Within r²SCAN, lead scandium antimonate (Pb2ScSbO6) (Amm2) is found to have a computed direct gap E_g,dir of 1.744 eV.